formula & space group & case & functional & remark & result \\
\hline
loss of one H atom from adsorbed CH$_3$N(CH$_3$)CH(O)CHN(CH$_3$)CH$_3$ to the Co(0001) surface, leaving CH$_3$N(CH$_2$)CHCH(O)N(CH$_3$)CH$_3$* and H* & - & - & harmonic transition-state theory on rev-vdW-DF2 & this method missed its lab check on barriers & 200 °C forward rate constant, log10(k/s⁻¹) 6.2; 300 °C forward rate constant, log10(k/s⁻¹) 7.3; 400 °C forward rate constant, log10(k/s⁻¹) 8.2; 300 °C reverse rate constant per site at unit coverages, log10(k/s⁻¹) 4.3 \\
the reaction CH2C(O)O* + O* → CHC(O)O* + OH* on Ir(100) & - & - & optB88-vdW//rev-vdW-DF2 & not checked against measurements & reaction energy with each species adsorbed separately -0.21 eV \\
MoCl$_4$ on Cl-precovered Mo(321) (7.2 Cl/nm²) & - & simulation cell of 1.11 nm² in the surface plane & optB88-vdW//rev-vdW-DF2 & the same calculation in rev-vdW-DF2 missed its lab check on clean surfaces; the layer rearranges into a higher form than its reference, and a lower one may exist; an adsorbed state may be short-lived; it may split as it lands & adsorption energy (negative values indicate binding) -2.90 eV; shift in adsorption energy vs. the clean surface (positive if weaker) 3.00 eV \\
β-Si$_3$N$_4$(0001) surface terminated with 6.0 NH$_2$ and 6.0 NH per nm² & - & band of the N-H stretch of weakly hydrogen-bonded NH bonded to two Si (3 modes per cell) at the reacting site before the step N-H* + HfI4 → N-HfI3* + HI, lateral cell size 1.5 nm² & r2SCAN+rVV10 & such values missed their lab check in r2SCAN+rVV10; rough for a hydrogen-bonded group & anharmonic frequency (Morse estimate) 3222 cm⁻¹ \\
monoclinic ZrO$_2$ & - & defect pair of a substitutional niobium impurity at the zirconium site and a substitutional fluorine impurity at the oxygen site (Nb$_{\mathrm{Zr}}$–F$_{\mathrm{O}}$), 0 charge state, total spin 1, O site with 3 bonds to Zr averaging 2.09 Å, approximate point group C1 & DD-PBE0 on HSE06 geometries & - & total fluorine spin population 0.06 electrons; total niobium spin population 1.48 electrons; total oxygen spin population 0.36 electrons; total zirconium spin population 0.10 electrons \\
V_N near the interfaces of SiO$_2$ on polar-terminated Al$_{0.25}$Ga$_{0.75}$N & - & Al$_{0.25}$Ga$_{0.75}$N side of interface 2, the N-face (000-1) of Al$_{0.25}$Ga$_{0.75}$N facing SiO$_2$, 3.2 Å in, 2 Al and 2 Ga neighbours & hybrid DFT (HSE06) & one site in one model; includes a wider rearrangement of the stack; not converged with the cell's size; this method missed its lab check & thermodynamic transition level ε(+1/0) relative to the valence band maximum of amorphous SiO$_2$ 4.54 eV; energy from the +1/0 transition level up to the amorphous SiO$_2$ CBM 2.93 eV; ε(0/-1) − E$_{VBM}$, Al$_{0.25}$Ga$_{0.75}$N 3.64 eV; thermodynamic transition level (0/-1), energy below the conduction band edge of Al$_{0.25}$Ga$_{0.75}$N 0.08 eV; thermodynamic transition level ε(0/-1) relative to the valence band maximum of amorphous SiO$_2$ 4.56 eV; energy from the 0/-1 transition level up to the amorphous SiO$_2$ CBM 2.91 eV \\
gas-phase ion-pair formation e⁻ + NbF5(NCMe) → NbF4(NCMe)⁺ + F⁻ + e⁻ & - & NCMe: acetonitrile & ωB97M-V//ωB97X-D3(BJ) & not checked against measurements & reaction threshold energy from thermochemistry at 0 K 8.81 eV \\
single Mn adatom on free-standing pristine monolayer 1H-WSe$_2$ under 6% biaxial tensile strain & - & - & HSE06+rVV10 on r2SCAN+rVV10 geometries & not checked against measurements; a trap on the path costs more to leave; assumes that the spin changes freely & cross-layer diffusion barrier starting at the landing site 0.62 eV \\
TiAl$_3$ & I4/mmm & iodine interstitial (I$_{\mathrm{i}}$), most stable configuration, I on the site of a displaced Al atom, 4 Ti and 8 Al neighboring I, host Al left off lattice positions & DFT (r2SCAN) & - & minimum I-Ti distance 2.69 Å; minimum I-Al distance 2.98 Å; distance from I to the nearest ideal Al lattice site (vacant) 0.02 Å \\
amorphous phase of In-Ga-Zn-O with 1:4:1 cation stoichiometry & - & Ga atom (bonded to 4 O at 1.81 to 1.86 Å), melt-quench model no. 4, without defects & DFT (r2SCAN) & such values missed their lab check; a learned potential made the glass & quadrupole interaction constant C_Q of the ⁷¹Ga nucleus -15.0 MHz; EFG asymmetry parameter η 0.47 \\
zinc-blende GaAs & - & defect pair of a vacant arsenic site and a substitutional beryllium impurity at the gallium site (Va$_{\mathrm{As}}$–Be$_{\mathrm{Ga}}$), charge -1, spin 1/2, about Cs symmetry, nucleus: As with 4 Ga at 2.45 to 2.49 Å, 2.49 Å from the atom with the most spin & PBEsol on HSE06 geometries & this charge is never the stable one; the isotropic part lacks core polarization; in a test radical the isotropic part was over 25% off the all-electron value & isotropic part of the ⁷⁵As hyperfine interaction 118 MHz; ⁷⁵As dipolar hyperfine coupling A$_{dip}$ (A∥ = A$_{iso}$ + 2A_dip) 14.3 MHz \\
H-terminated Si(100)-(2×1) (one H per dimer atom) & - & etch step (*Si)2(*SiH)Si(NH2) + HCl(g) → (*Si)2SiCl(NH2) + *SiH2 (HCl breaking the Si-Si dimer bond), periodic slab with a lateral area of 1.18 nm² & HSE06-D3(BJ)//r2SCAN+rVV10 & r2SCAN+rVV10 missed its lab check on barriers; a higher saddle may lie on the way & relative TS energy (separated reactants = 0) 0.86 eV; backward barrier 1.88 eV \\